Relaxed structures from a DFT study of interstitial Be at the Frank partial of interstitial type in Si (Fd-3m)

They can include metastable forms and reference structures, such as a clean host or a free molecule. Learned potentials proposed many of the starting structures, and made any amorphous part.

The defect in the dipole's cell (BeSi624, charge +2), relaxed in r2SCAN:
625
Lattice="20.0514 -20.3168 -0.0005 20.2121 20.3168 -0.0013 0 0 15.3992" pbc="T T T"
Si 25.363 -12.419 0.024
Si 18.662 -9.754 0.023
Si 14.167 -9.099 0.01
Si 20.911 -9.018 0.039
Si 14.168 -6.723 0.046
Si 28.161 3.366 0.016
Si 25.597 6.812 0.024
Si 18.819 9.013 0.033
Si 21.065 9.769 0.011
Si 14.342 12.374 0.018
Si 25.375 -10.079 0.055
Si 27.668 -9.572 0.095
Si 27.656 -7.196 0.102
Si 20.939 -6.667 0.074
Si 29.935 -6.651 0.108
Si 23.22 -6 0.088
Si 16.404 -5.874 0.067
Si 29.956 -4.273 0.128
Si 23.277 -3.623 0.119
Si 16.415 -3.501 0.114
Si 25.576 -2.955 0.128
Si 11.815 -2.803 0.122
Si 18.696 -2.732 0.118
Si 21.091 2.747 0.11
Si 23.375 3.533 0.093
Si 16.484 3.593 0.13
Si 23.37 5.917 0.051
Si 16.523 5.967 0.092
Si 9.789 6.535 0.128
Si 18.803 6.661 0.069
Si 12.062 7.105 0.112
Si 12.056 9.483 0.092
Si 14.34 10.028 0.053
Si 25.692 -0.534 0.192
Si 18.756 -0.363 0.179
Si 21.04 0.375 0.17
Si 14.193 2.883 0.161
Si 9.769 4.139 0.177
Si 28.128 -0.353 0.283
Si 14.197 0.467 0.275
Si 11.928 -0.296 0.428
Si 8.28 -1.331 1.472
Si 5.99 -1.131 1.598
Si 33.541 1.175 1.616
Si 31.264 1.599 1.615
Si 33.649 -1.097 1.693
Si 5.932 1.131 1.665
Si 3.817 1.953 1.747
Si 37.753 1.981 1.748
Si 22.05 18.351 1.739
Si 19.693 -19.146 1.765
Si 6.381 -4.747 1.843
Si 8.504 -3.621 1.844
Si 35.77 -1.934 1.762
Si 22.12 16.011 1.837
Si 19.896 19.159 1.761
Si 24.116 -16.066 1.882
Si 17.559 -15.992 1.854
Si 19.756 -15.206 1.869
Si 26.448 -13.268 1.949
Si 13.129 -13.107 1.894
Si 19.758 -12.874 1.907
Si 15.309 -12.178 1.906
Si 21.994 -12.155 1.926
Si 15.307 -9.828 1.936
Si 10.831 -9.522 1.902
Si 10.871 -7.151 1.896
Si 33.328 -4.781 1.913
Si 35.612 -4.248 1.875
Si 31.251 3.893 1.942
Si 6.366 4.725 1.908
Si 33.382 4.897 1.885
Si 28.868 7.303 1.905
Si 22.218 9.032 1.938
Si 28.898 9.668 1.906
Si 24.44 9.903 1.918
Si 17.712 12.145 1.917
Si 24.439 12.26 1.885
Si 19.945 12.88 1.896
Si 26.618 13.247 1.867
Si 19.926 15.212 1.857
Si 28.752 -10.477 2.025
Si 22.018 -9.821 1.962
Si 24.296 -9.209 1.983
Si 17.533 -8.994 1.953
Si 31.016 -7.557 2.027
Si 24.319 -6.849 2.012
Si 17.548 -6.636 1.989
Si 26.603 -6.254 2.032
Si 13 -6.006 1.976
Si 19.811 -5.874 2.002
Si 12.987 -3.578 2.038
Si 19.852 -3.511 2.036
Si 22.147 -2.793 2.043
Si 15.254 -2.73 2.046
Si 24.576 2.746 1.992
Si 19.928 3.524 2.03
Si 26.841 3.651 1.993
Si 19.951 5.888 1.994
Si 26.767 6.093 1.954
Si 13.131 6.181 2.041
Si 22.212 6.668 1.972
Si 15.413 6.807 2.014
Si 8.708 7.462 2.039
Si 15.429 9.17 1.981
Si 17.703 9.807 1.955
Si 10.976 10.388 2.022
Si 13.266 13.212 1.955
Si 26.649 -3.852 2.061
Si 28.958 -3.337 2.146
Si 22.226 -0.413 2.073
Si 24.531 0.337 2.09
Si 17.607 0.419 2.109
Si 17.635 2.793 2.055
Si 10.807 3.14 2.136
Si 13.093 3.779 2.078
Si 15.334 -0.34 2.17
Si 10.879 0.708 2.43
Si 28.917 -0.967 2.459
Si 8.812 -0.065 3.336
Si 30.854 0.097 3.361
Si 5.005 -1.915 3.546
Si 32.523 -1.57 3.647
Si 7.131 1.593 3.587
Si 34.575 1.954 3.562
Si 20.716 -18.344 3.695
Si 2.843 -1.155 3.655
Si 36.793 -1.139 3.679
Si 2.806 1.158 3.675
Si 36.735 1.179 3.662
Si 18.885 18.352 3.692
Si 20.826 -16.003 3.79
Si 23.048 -15.271 3.81
Si 16.49 -15.216 3.793
Si 23.082 -12.958 3.848
Si 16.45 -12.891 3.826
Si 18.662 -12.093 3.838
Si 11.975 -10.181 3.831
Si 7.579 -7.657 3.805
Si 9.719 -6.507 3.811
Si 5.174 -4.202 3.759
Si 9.733 -4.122 3.794
Si 32.262 -3.881 3.823
Si 7.449 3.873 3.83
Si 29.972 4.284 3.848
Si 34.537 4.253 3.789
Si 29.997 6.658 3.835
Si 32.147 7.778 3.818
Si 25.602 9.206 3.848
Si 27.749 10.302 3.83
Si 21.059 12.11 3.824
Si 16.622 12.946 3.84
Si 23.268 12.928 3.806
Si 23.219 15.25 3.769
Si 16.634 15.264 3.799
Si 18.85 16.008 3.778
Si 25.366 -12.412 3.874
Si 25.383 -10.069 3.906
Si 18.668 -9.751 3.874
Si 27.673 -9.556 3.946
Si 14.141 -9.134 3.864
Si 20.916 -9.012 3.89
Si 14.157 -6.747 3.898
Si 20.943 -6.661 3.924
Si 23.224 -5.984 3.938
Si 16.394 -5.886 3.917
Si 21.101 2.746 3.947
Si 27.966 2.831 3.93
Si 23.392 3.523 3.921
Si 23.373 5.91 3.894
Si 16.525 5.966 3.941
Si 18.804 6.659 3.917
Si 25.597 6.812 3.877
Si 18.82 9.012 3.882
Si 12.058 9.482 3.945
Si 21.066 9.767 3.86
Si 14.342 10.023 3.909
Si 14.348 12.366 3.878
Si 27.672 -7.175 3.958
Si 29.954 -6.648 3.981
Si 29.971 -4.273 4.041
Si 23.274 -3.607 3.969
Si 16.411 -3.509 3.962
Si 25.564 -2.912 3.986
Si 11.814 -2.803 3.972
Si 18.695 -2.736 3.964
Si 18.766 -0.365 4.015
Si 21.058 0.372 3.995
Si 14.194 2.881 4.009
Si 16.485 3.592 3.978
Si 9.769 4.138 4.027
Si 9.79 6.533 3.979
Si 12.062 7.104 3.963
Si 25.573 -0.484 4.081
Si 14.196 0.466 4.121
Si 27.844 0.249 4.2
Si 11.928 -0.297 4.277
Si 8.275 -1.329 5.322
Si 5.985 -1.129 5.45
Si 31.349 1.369 5.359
Si 5.92 1.131 5.52
Si 33.637 1.17 5.497
Si 19.693 -19.146 5.619
Si 35.818 -1.95 5.617
Si 33.715 -1.096 5.573
Si 3.801 1.952 5.607
Si 37.754 1.982 5.603
Si 22.046 18.353 5.592
Si 19.891 19.159 5.618
Si 24.116 -16.068 5.731
Si 17.566 -15.992 5.711
Si 19.762 -15.205 5.723
Si 13.1 -13.177 5.733
Si 10.87 -7.161 5.745
Si 6.377 -4.742 5.697
Si 35.627 -4.257 5.727
Si 8.501 -3.619 5.695
Si 31.205 3.682 5.711
Si 33.322 4.812 5.71
Si 24.437 12.26 5.737
Si 19.946 12.879 5.746
Si 26.613 13.252 5.722
Si 19.927 15.212 5.708
Si 22.118 16.013 5.686
Si 26.449 -13.267 5.798
Si 19.763 -12.873 5.758
Si 15.283 -12.213 5.751
Si 21.999 -12.152 5.776
Si 15.293 -9.856 5.783
Si 22.023 -9.817 5.812
Si 10.823 -9.536 5.752
Si 24.3 -9.199 5.832
Si 17.521 -9.009 5.801
Si 17.54 -6.649 5.837
Si 12.997 -6.013 5.825
Si 33.335 -4.745 5.75
Si 26.77 3.605 5.845
Si 6.365 4.725 5.757
Si 19.951 5.885 5.842
Si 26.75 6.059 5.802
Si 22.214 6.662 5.819
Si 28.844 7.276 5.76
Si 22.217 9.027 5.787
Si 15.432 9.167 5.834
Si 28.895 9.649 5.755
Si 17.704 9.806 5.805
Si 24.438 9.901 5.77
Si 17.714 12.144 5.768
Si 13.267 13.237 5.796
Si 28.755 -10.472 5.873
Si 31.024 -7.557 5.888
Si 24.323 -6.837 5.86
Si 26.606 -6.23 5.879
Si 19.803 -5.882 5.851
Si 26.64 -3.822 5.907
Si 12.986 -3.582 5.886
Si 19.84 -3.519 5.886
Si 22.13 -2.796 5.895
Si 15.252 -2.733 5.894
Si 22.164 -0.418 5.942
Si 17.61 0.416 5.95
Si 24.513 2.742 5.871
Si 17.638 2.79 5.9
Si 19.933 3.52 5.873
Si 13.096 3.775 5.926
Si 13.134 6.175 5.888
Si 15.415 6.804 5.865
Si 8.708 7.466 5.888
Si 10.98 10.388 5.877
Si 28.92 -3.197 5.955
Si 15.336 -0.341 6.014
Si 24.432 0.342 5.975
Si 10.809 3.138 5.985
Si 28.835 -0.749 6.229
Si 10.883 0.707 6.279
Si 8.816 -0.064 7.183
Si 30.834 0.084 7.217
Si 4.998 -1.909 7.398
Si 7.135 1.593 7.431
Si 32.507 -1.578 7.486
Si 2.834 -1.154 7.511
Si 2.782 1.158 7.536
Si 36.754 1.174 7.532
Si 34.601 1.949 7.46
Si 20.685 -18.347 7.566
Si 20.828 -16.007 7.642
Si 16.47 -15.221 7.636
Si 5.168 -4.195 7.609
Si 9.733 -4.125 7.642
Si 36.794 -1.142 7.551
Si 29.978 4.197 7.65
Si 34.511 4.247 7.628
Si 23.214 15.255 7.618
Si 18.853 16.006 7.631
Si 18.885 18.351 7.556
Si 23.049 -15.274 7.66
Si 23.083 -12.96 7.697
Si 16.442 -12.898 7.671
Si 25.366 -12.411 7.722
Si 18.655 -12.097 7.685
Si 11.972 -10.203 7.674
Si 18.663 -9.757 7.721
Si 14.135 -9.147 7.709
Si 20.911 -9.015 7.738
Si 7.578 -7.664 7.652
Si 14.153 -6.757 7.745
Si 9.718 -6.512 7.657
Si 32.258 -3.882 7.67
Si 7.449 3.872 7.677
Si 30.005 6.593 7.656
Si 25.591 6.792 7.727
Si 32.138 7.749 7.657
Si 18.819 9.01 7.732
Si 25.599 9.193 7.696
Si 21.065 9.765 7.709
Si 27.747 10.29 7.675
Si 21.057 12.109 7.674
Si 14.348 12.381 7.721
Si 16.626 12.944 7.693
Si 23.263 12.934 7.654
Si 16.639 15.261 7.655
Si 25.384 -10.068 7.753
Si 27.673 -9.552 7.791
Si 27.668 -7.17 7.799
Si 20.938 -6.665 7.772
Si 29.938 -6.603 7.807
Si 23.218 -5.986 7.786
Si 16.389 -5.893 7.765
Si 29.949 -4.201 7.844
Si 23.261 -3.609 7.819
Si 16.404 -3.515 7.812
Si 25.547 -2.908 7.836
Si 11.815 -2.805 7.821
Si 18.684 -2.741 7.815
Si 21.076 2.744 7.809
Si 27.924 2.826 7.791
Si 23.355 3.525 7.794
Si 16.491 3.588 7.828
Si 23.361 5.909 7.752
Si 16.527 5.962 7.79
Si 9.791 6.532 7.826
Si 18.805 6.657 7.766
Si 12.065 7.095 7.809
Si 12.064 9.468 7.787
Si 14.342 10.032 7.754
Si 25.534 -0.482 7.933
Si 18.738 -0.37 7.872
Si 21.013 0.371 7.859
Si 14.198 2.88 7.86
Si 9.769 4.138 7.875
Si 14.203 0.465 7.971
Si 11.932 -0.298 8.126
Si 27.789 0.285 8.07
Si 8.279 -1.328 9.168
Si 31.318 1.374 9.215
Si 5.989 -1.129 9.298
Si 33.661 -1.104 9.442
Si 5.931 1.131 9.365
Si 33.601 1.163 9.369
Si 3.814 1.951 9.448
Si 22.042 18.354 9.45
Si 19.652 -19.146 9.498
Si 6.377 -4.739 9.541
Si 8.502 -3.617 9.541
Si 35.776 -1.946 9.476
Si 37.698 1.973 9.504
Si 22.117 16.013 9.541
Si 19.884 19.159 9.481
Si 24.116 -16.069 9.582
Si 17.555 -15.999 9.554
Si 19.753 -15.211 9.568
Si 26.448 -13.27 9.645
Si 13.098 -13.179 9.578
Si 19.756 -12.879 9.605
Si 15.28 -12.215 9.596
Si 21.992 -12.157 9.623
Si 15.29 -9.858 9.631
Si 10.824 -9.542 9.594
Si 17.518 -9.013 9.648
Si 10.87 -7.165 9.589
Si 33.324 -4.742 9.604
Si 35.618 -4.256 9.574
Si 31.199 3.685 9.552
Si 6.365 4.723 9.606
Si 33.316 4.811 9.557
Si 28.858 7.245 9.589
Si 22.214 9.031 9.638
Si 28.902 9.628 9.59
Si 24.432 9.91 9.609
Si 17.713 12.143 9.621
Si 24.434 12.266 9.579
Si 19.945 12.879 9.598
Si 13.262 13.238 9.643
Si 26.61 13.257 9.564
Si 19.925 15.212 9.562
Si 28.753 -10.479 9.716
Si 22.017 -9.823 9.659
Si 24.294 -9.206 9.678
Si 31.022 -7.575 9.694
Si 24.316 -6.845 9.706
Si 17.536 -6.652 9.686
Si 26.598 -6.241 9.724
Si 12.997 -6.015 9.672
Si 19.797 -5.887 9.699
Si 26.632 -3.835 9.747
Si 12.986 -3.583 9.735
Si 19.831 -3.524 9.736
Si 22.118 -2.802 9.746
Si 15.252 -2.734 9.746
Si 24.506 2.737 9.729
Si 19.928 3.521 9.737
Si 26.765 3.601 9.713
Si 19.948 5.886 9.696
Si 26.75 6.056 9.658
Si 13.134 6.176 9.739
Si 22.208 6.665 9.675
Si 15.415 6.803 9.712
Si 8.707 7.462 9.734
Si 15.432 9.166 9.677
Si 17.704 9.806 9.656
Si 10.98 10.376 9.704
Si 28.912 -3.209 9.792
Si 22.139 -0.423 9.792
Si 24.396 0.334 9.825
Si 17.607 0.416 9.813
Si 17.636 2.79 9.759
Si 10.809 3.139 9.833
Si 13.096 3.775 9.776
Si 15.334 -0.342 9.871
Si 28.813 -0.757 10.051
Si 10.884 0.707 10.127
Si 8.818 -0.066 11.032
Si 30.76 0.128 11.101
Si 5.008 -1.914 11.247
Si 7.139 1.593 11.281
Si 20.715 -18.347 11.402
Si 32.437 -1.555 11.368
Si 2.847 -1.155 11.359
Si 36.758 -1.143 11.409
Si 2.807 1.157 11.376
Si 36.634 1.172 11.427
Si 34.432 1.92 11.403
Si 18.859 18.355 11.41
Si 20.822 -16.007 11.49
Si 23.044 -15.276 11.508
Si 16.469 -15.233 11.48
Si 23.077 -12.964 11.545
Si 16.437 -12.905 11.516
Si 18.649 -12.104 11.532
Si 11.975 -10.19 11.52
Si 7.579 -7.656 11.489
Si 9.719 -6.506 11.5
Si 5.173 -4.201 11.46
Si 9.734 -4.122 11.488
Si 32.238 -3.88 11.523
Si 7.45 3.873 11.527
Si 29.992 4.211 11.501
Si 34.51 4.232 11.471
Si 30.015 6.608 11.504
Si 32.146 7.765 11.5
Si 25.595 9.222 11.533
Si 27.75 10.302 11.503
Si 21.059 12.11 11.525
Si 16.62 12.947 11.543
Si 23.267 12.929 11.505
Si 16.629 15.266 11.506
Si 23.218 15.25 11.469
Si 18.844 16.009 11.481
Si 25.361 -12.421 11.569
Si 25.373 -10.081 11.6
Si 18.658 -9.762 11.569
Si 27.665 -9.573 11.636
Si 14.139 -9.14 11.557
Si 20.906 -9.024 11.586
Si 27.656 -7.199 11.641
Si 14.155 -6.751 11.594
Si 20.93 -6.674 11.62
Si 29.942 -6.689 11.618
Si 23.207 -6.003 11.634
Si 16.392 -5.889 11.615
Si 29.95 -4.33 11.621
Si 27.941 2.808 11.646
Si 23.367 5.917 11.604
Si 16.524 5.966 11.641
Si 18.803 6.659 11.619
Si 25.584 6.836 11.558
Si 18.819 9.011 11.584
Si 12.057 9.481 11.636
Si 21.065 9.768 11.561
Si 14.341 10.024 11.599
Si 14.345 12.367 11.563
Si 23.25 -3.628 11.665
Si 16.409 -3.511 11.664
Si 25.534 -2.949 11.684
Si 11.815 -2.802 11.669
Si 18.69 -2.738 11.669
Si 18.752 -0.367 11.733
Si 21.036 0.372 11.728
Si 21.091 2.747 11.669
Si 14.194 2.881 11.711
Si 23.377 3.529 11.659
Si 16.485 3.592 11.68
Si 9.77 4.138 11.725
Si 9.79 6.533 11.675
Si 12.062 7.103 11.659
Si 25.49 -0.522 11.762
Si 14.198 0.466 11.823
Si 27.727 0.193 11.902
Si 11.93 -0.296 11.976
Si 8.283 -1.331 13.019
Si 5.994 -1.13 13.148
Si 5.935 1.131 13.215
Si 30.981 1.409 13.203
Si 19.686 -19.148 13.319
Si 35.725 -1.929 13.329
Si 33.578 -1.123 13.346
Si 33.355 1.144 13.335
Si 3.819 1.952 13.297
Si 37.743 1.975 13.31
Si 22.049 18.351 13.292
Si 19.894 19.158 13.318
Si 24.116 -16.067 13.43
Si 17.55 -15.998 13.405
Si 19.747 -15.212 13.419
Si 13.114 -13.137 13.423
Si 15.296 -12.195 13.443
Si 10.83 -9.521 13.439
Si 10.871 -7.15 13.436
Si 33.322 -4.774 13.437
Si 6.382 -4.747 13.392
Si 35.606 -4.247 13.424
Si 8.505 -3.622 13.392
Si 31.244 3.778 13.415
Si 33.362 4.857 13.397
Si 28.871 7.303 13.424
Si 28.899 9.667 13.426
Si 24.439 12.261 13.434
Si 19.944 12.88 13.446
Si 26.618 13.246 13.414
Si 19.924 15.213 13.408
Si 22.118 16.01 13.388
Si 26.447 -13.268 13.496
Si 19.749 -12.883 13.455
Si 21.985 -12.168 13.473
Si 15.301 -9.84 13.479
Si 22.002 -9.838 13.509
Si 24.277 -9.237 13.528
Si 17.528 -9.002 13.497
Si 17.544 -6.642 13.536
Si 13 -6.006 13.521
Si 28.88 -3.481 13.546
Si 26.801 3.713 13.509
Si 6.366 4.724 13.456
Si 19.949 5.888 13.546
Si 26.751 6.13 13.477
Si 22.211 6.669 13.524
Si 22.217 9.033 13.488
Si 15.429 9.169 13.529
Si 17.702 9.808 13.506
Si 24.439 9.904 13.466
Si 17.711 12.145 13.469
Si 13.261 13.217 13.483
Si 28.75 -10.478 13.569
Si 31.012 -7.56 13.563
Si 24.285 -6.886 13.555
Si 26.562 -6.314 13.573
Si 19.808 -5.879 13.551
Si 26.586 -3.937 13.587
Si 12.987 -3.578 13.584
Si 19.847 -3.515 13.589
Si 22.14 -2.796 13.601
Si 15.253 -2.73 13.596
Si 28.888 -1.153 13.571
Si 17.634 2.793 13.607
Si 24.559 2.754 13.593
Si 19.927 3.524 13.585
Si 13.093 3.779 13.627
Si 13.131 6.181 13.589
Si 15.413 6.807 13.563
Si 8.707 7.462 13.585
Si 10.975 10.386 13.565
Si 22.192 -0.415 13.662
Si 15.333 -0.339 13.721
Si 24.48 0.34 13.698
Si 17.606 0.419 13.663
Si 10.808 3.14 13.684
Si 10.883 0.708 13.978
Be 30.674 -0.479 14.552
Si 8.819 -0.068 14.883
Si 5.009 -1.915 15.095
Si 7.14 1.592 15.132
Si 34.558 1.967 15.142
Si 20.716 -18.345 15.243
Si 2.848 -1.156 15.204
Si 36.777 -1.144 15.234
Si 2.808 1.157 15.223
Si 36.718 1.174 15.219
Si 18.873 18.352 15.245
Si 20.824 -16.005 15.338
Si 16.472 -15.215 15.336
Si 7.583 -7.665 15.347
Si 5.175 -4.203 15.308
Si 9.735 -4.125 15.341
Si 32.36 -1.655 15.261
Si 29.587 1.474 15.309
Si 34.509 4.266 15.331
Si 23.219 15.25 15.318
Si 18.845 16.008 15.328
Si 23.046 -15.274 15.358
Si 23.078 -12.961 15.396
Si 16.441 -12.89 15.371
Si 18.655 -12.095 15.384
Si 12.008 -10.111 15.372
Si 9.722 -6.511 15.355
Si 32.272 -3.959 15.375
Si 7.449 3.874 15.378
Si 30.177 4.567 15.371
Si 30.094 6.86 15.358
Si 32.226 7.879 15.357
Si 25.603 9.206 15.395
Si 27.756 10.29 15.366
Si 21.059 12.111 15.374
Si 16.618 12.949 15.39
Si 23.269 12.929 15.355
Si 16.626 15.269 15.351
